Calculated properties

According to r2SCAN, InGa3Sb3As in R3m ([11-20] axis strained uniaxially by -2%) has a cell length a of 4.334 Å, a unit-cell edge length c of 42.54 Å, a theoretical density of 5.576 g/cm³, an average nearest-neighbor distance ⟨d_NN⟩ of 2.592 Å, a shortest Ga nearest-neighbour distance of 2.455 Å and a maximum first-shell Ga–neighbour separation r_max of 2.654 Å.
According to QSGW, KYHfTiO6 in F-43m (at 2 GPa) has a calculated band gap E_g of 4.90 eV.
At the rVV10 level, C6H2F4O2 in P21/c (+1% biaxial strain in the (010) plane) shows an electron effective mass of 0.62 m0.
According to r2SCAN+rVV10, TiSn2PtSe8 in P2/m (remark: doubtful: the gap is so narrow that the bands may be inverted) has an electron effective mass of 0.78 m0.
At the HSE06+D3 level, LaH2Br in R-3m (+1.5% [11-20]/[0001] shear strain) shows an average nearest-neighbor distance ⟨d_NN⟩ of 2.523 Å, a shortest H nearest-neighbour distance of 2.334 Å and a maximum first-shell H–neighbour separation r_max of 2.692 Å.
At the MACE-MPA-0 (machine-learned potential) level, UCoGa in P-62m (+2.4% biaxial strain in the (0001) plane, other dimensions held) shows an E_strained − E_unstrained of 14.27 meV per atom and a ⟨σ_∥⟩ (tension positive) of 5.495 GPa.
At the HSE06 level, a sheet of Ge2SeTe shows a calculated band gap E_g of 0.91 eV.
At the r2SCAN level, Hg3SeTe2 in Cm (Imm2 atomic arrangement) shows an energy difference ΔE with respect to the Cc ordered configuration of 0.490 meV per atom.
According to RPA@PBEsol, MnPt2Al in Cmmm (remark: not the ground state; doubtful: it includes the strain energy of another functional's geometry) has a heat of formation of -0.79 eV atom⁻¹.
According to MS-B86bl, Zn8Si in I4/mmm has a calculated band gap E_g of 0.00 eV.
At the r2SCAN level, MnPd11 in Immm (no spin) (remark: doubtful: it includes the strain energy of another functional's geometry) shows a total energy relative to the ferromagnetically initialized calculation of 2846 meV per Mn atom.
At the r2SCAN level, Ag3P11 in Cm (biaxially strained by -1% in the (100) plane) shows an optical absorption threshold at 10 per micron of 1.954 eV, a reflectivity at 589 nm of 37.82 %, a 589 nm refractive index of 4.093, an extinction coefficient at 589 nm of 0.628, a 193 nm refractive index of 1.854 and an extinction coefficient at 193 nm of 2.201.
According to PET-OMAD-S (machine-learned potential), AuSb3O6 in P2/m (at 5 gigapascals) has a volume of 14.0 Å3/atom.
According to PBEsol, BeHg3SeTe3 in Amm2 has a reflectivity at 589 nm of 37.65 %, a 589 nm refractive index of 3.422, an extinction coefficient at 589 nm of 1.549, a 193 nm refractive index of 1.470 and an extinction coefficient at 193 nm of 2.174.
At the rVV10 level, C14H12F4Br2N2 in P21/c shows a lowest zone-centre optic mode frequency (negative when imaginary) of 28.29 1/cm.
At the PBEsol+DMFT level, Ni5AlSe2 in I4/mmm (biaxially strained by +1.5% in the (001) plane) shows a max. long-lived d moment (PM state) of 0.086 μ_B, a max. d-shell μ_inst of 1.019 μ_B and a quasiparticle mass enhancement of 1.407.
According to HISS, Y2Zn2Cu in C2/m (with the lattice vectors of La2Zn2Cu) has a calculated band gap E_g of 0.00 eV.
According to PBEsol, anatase titanium dioxide in I4_1/amd has a calculated band gap E_g of 2.08 eV. Experiment gives TiO2 (I41/amd) a band gap of 3.29 eV (anatase).
At the PET-MAD-S 1.6 (machine-learned potential) level, La6CuAgAl6Si4 in P-62m shows a volume of 22.6 Å3/atom.
At the PBEsol+U+SOC level, BeZnO2 in I-42d shows a calculated direct gap E_g,dir of 3.095 eV.
According to PBEsol+DMFT, Cs4CrGeBr12 in R-3m (+3% strain along [0001], no Poisson relaxation) has a calculated band gap E_g of 0.00 eV.
At the r2SCAN level, BaPtTeS6 in P312 shows a volume of 26.5 Å3/atom.
At the TM level, Ir3Fe3Pt in Cmcm shows a net spin moment of 0.00 μ_B/atom.
At the rSCAN level, Ni2Au in P-3m1 (with the lattice vectors of Rh2Au) (remark: doubtful) shows a net spin moment of 0.49 μ_B/atom.
At the HSEsol level, Sn3Sb6Te11Se in Cm shows a calculated band gap E_g of 0.48 eV.
According to r2SCAN, PbHg2ZnS4 in R3m has a volume of 26.3 Å3/atom.
According to PBEsol, Hf4C3Se in Cmmm has a volume of 13.9 Å3/atom.
According to r2SCAN+D3(BJ), InAl3S4 in P6_3mc (biaxially strained by +1% in the (0001) plane) has an E_strained − E_unstrained of 1.830 meV per atom and a ⟨σ_∥⟩ (tension positive) of 1.319 GPa.
At the AM05 level, Li2PbSnS2Se2 in P-42_1m (remark: doubtful: it includes the strain energy of another functional's geometry) shows a heat of formation of -0.75 eV atom⁻¹.
At the GW (G0W0 from r2SCAN) level, MgZn4SSe4 in R3m (biaxially strained by -1.5% in the (10-10) plane) shows a calculated direct gap E_g,dir of 2.869 eV.
At the AM05 level, Cd4HgO5 in C2/m (biaxially strained by +3.6% in the (001) plane) shows a calculated band gap E_g of 0.00 eV.
According to r2SCAN, L21 ZrCo2Al has an elastic Debye temperature θ_D of 498.7 K.